Crystal  Symmetry  Functional  Result
tetragonal CaW<sub>7</sub>Ir<sub>2</sub>  P4/mmm, tetragonal  PBE  magnetic moment per atom 0.00 μ_B/atom
Sr2LaTi2O7  I4mm  r²SCAN  cell volume per atom 13.0 Å3/atom